## SrZn₄Ge₃ [P4/mmm, No. 123], neutral native Zn interstitial, simulation box of 32 atoms
r²SCAN+SOC results
DOS within ~0.4 eV of E_F: 0.208 states/eV per atom

## CsCl₂ [I4/mmm, No. 139], neutral Ar at an interstitial site, simulation box of 30 atoms
HSE06 hybrid DFT results
calculated maximum gap around the Fermi energy: 4.113 eV
calculated ε(lowest unoccupied) − ε(highest occupied): 4.113 eV

## W₂SeTe₃ [P2₁/m, No. 11], 2D sheet, 2-layer
rev-vdW-DF2 results
electron affinity: 3.75 eV

## WTiO₄ [P2₁2₁2, No. 18], (010) slab, d_slab = 9.9 Å
r2SCAN meta-GGA results
mean nearest-neighbour (NN) spacing: 1.873 Å
distance between the top and bottom atomic planes of the slab: 9.293 Å
min. internuclear distance: 1.771 Å

## MnBiO₄ [Cmmm, No. 65], (010) slab, d_slab = 10.1 Å
r2SCAN meta-GGA results
net magnetization: 0.44 μ_B/atom

## InGa₄P₄As [Cm, No. 8], (010) slab, d_slab = 7.9 Å
HISS+SOC results
ionization potential (IP): 5.98 eV

## Zr₃N₂ [R3m, No. 160]
r2SCAN meta-GGA results
DOS within ~0.2 eV of E_F: 0.706 states/eV per atom

## Heusler MnCo₂Ge
DFT (PBEsol) results
DOS within ~0.4 eV of E_F: 0.404 states/eV per atom
degree of spin polarisation around E_F: 58.85 %
maximum local spin moment: 2.998 Bohr magnetons
magnetocrystalline anisotropy energy (positive for an easy axis): 0.000 meV/atom
magnetocrystalline anisotropy energy per unit volume (positive values favor an easy axis): 0.000 MJ/m³
μ_orb of the most magnetic element: 0.016 Bohr magnetons
measured: ordered moment = 3.61 μB (for Mn, spin moment, neutron scattering)

## ScAl4N5 [Cm], C substituting for N (site 4 of 5), 1 in 15
DD-r²SCANH results
calculated ε(lowest unoccupied) − ε(highest occupied): 3.032 eV
total spin moment per cell: 1 Bohr magnetons
maximum local spin moment: 0.525 Bohr magnetons

## La₅CS₄, (110)-oriented film, approx. thickness: 13 Å, orientation: {210} (parent cubic basis), substitution: Ce for outermost La
r2SCAN meta-GGA results
work function: 2.43 eV

## Co2Pt3Cu [P4/mmm], (101) surface, 10.4 Å film
r2SCAN meta-GGA results
remark: doubtful: it includes the strain energy of another functional's geometry
surface formation energy: 2.03 J m⁻²

## GaAl₄As₅ [I-4m2, No. 119], (100) slab, d_slab = 8.0 Å
r²SCAN+D4 results
electron affinity: 4.10 eV

## Mg₄ScSe₅ [I4/mmm, No. 139], (110) slab, d_slab = 10.8 Å
r2SCAN meta-GGA results
DOS within ~0.2 eV of E_F: 0.329 states/eV per atom

## MgY₃Sc₃Se₈ [R-3m, No. 166], neutral native Sc interstitial, vs. pure elements, 30 atoms/cell
HSE06 hybrid DFT results
remark: doubtful: it includes the strain energy of another functional's geometry
E_form: 0.26 eV

## InSnSe₃ [P-31m, No. 162]
rVV10 results
volume: 28.9 Å^3/atom

## UAl₃ (uranium trialuminide) [Pm-3m, No. 221], neutral missing Al atom, simulation box of 32 atoms
r2SCAN meta-GGA results
DOS within ~0.4 eV of E_F: 0.669 states/eV per atom
total spin moment per cell: 0.000 Bohr magnetons
maximum local spin moment: 2.423 Bohr magnetons

## SbGaSe2Te, I substituting for Se (2-fold site) in a sheet, 1 in 8
DFT (PBEsol) results
a: 3.978 Å
lattice constant b: 6.968 Å
vertical distance between the top and bottom atoms: 6.878 Å
average nearest-neighbor distance at the 2-coordinate dopant site: 2.989 Å
areal strain based on area per atom: 1.940 %

## rutile lead dioxide, (100) slab, d_slab = 7.5 Å
PET-OMat-S (machine-learned potential) results
surface formation energy: 0.68 J m⁻²

## Sn₅Ge₃Si₄ [Pm, No. 6], Bi incorporated on the Sn sublattice (site 5 of 5), sublattice concentration 1/10
rMS-RPBEl results
remark: doubtful: it includes the strain energy of another functional's geometry
ΔE_sub: 0.71 eV

## CaZnO2 [Pnma], (001) surface, 16.0 Å film
HSE06 hybrid DFT results
calculated energy band gap: 3.13 eV

## Cs2TlSb [Imm2], (010) surface, 9.4 Å film
DFT (PBEsol) results
surface formation energy: 0.23 J m⁻²

## Zr₂Co₂Al [Immm, No. 71], (100) slab, d_slab = 6.0 Å
r2SCAN meta-GGA results
calculated energy band gap: 0.00 eV

## TaNb₄TiC₃ [Cm, No. 8], neutral missing Ta atom, simulation box of 36 atoms
DFT (PBEsol) results
DOS within ~0.4 eV of E_F: 0.533 states/eV per atom

## Zn₇Al [Fm-3m, No. 225], neutral missing Al atom, supercell of 32 atoms, under aluminum-rich conditions
DFT-LDA results
remark: doubtful: it includes the strain energy of another functional's geometry
E_form: 0.79 eV

## CaC₆ [P6₃/mmc, No. 194], neutral missing Ca atom, simulation box of 42 atoms
HSE06 hybrid DFT results
DOS within ~0.4 eV of E_F: 0.174 states/eV per atom

## RbKC2 [Pnma], (010) surface, 14.3 Å film
HSE06 hybrid DFT results
ionization potential (IP): 4.29 eV

## Mg₂Y₃Ag [P4/mmm, No. 123]
PET-MAD-S 1.6 (machine-learned potential) results
arithmetic mean of the Voigt and Reuss shear moduli: 23.19 GPa
Hill-averaged Young's modulus: 59.73 GPa
C11: 67.18 GPa
C12: 39.24 GPa
C13: 38.87 GPa
C33: 55.52 GPa

## LaNiBi [F-43m, No. 216], neutral missing Bi atom, vs. pure elements, 24 atoms/cell
DFT-LDA results
remark: doubtful: it includes the strain energy of another functional's geometry
E_form: 3.77 eV

## GaAlSSe2 [Cc]
PET-OMAD-S (machine-learned potential) results
frequency of the lowest Γ-point optical mode (negative values denote imaginary frequencies): 58.68 cm-1

## Sr2Cu3Al6 [P31m], neutral Al-on-Cu antisite, 33-atom cell
r2SCAN meta-GGA results
DOS within ~0.4 eV of E_F: 0.398 states/eV per atom

## Zr₄Ti₂Ge₃ [Amm2, No. 38]
SevenNet-l3i5 (machine-learned potential) results
volume: 19.3 Å^3/atom

## Ca2Ni3CuSi2 [P3m1], neutral Si vacancy (next to 3 Cu and 3 Ni), 32-atom cell
HSE06 hybrid DFT results
DOS within ~0.4 eV of E_F: 0.382 states/eV per atom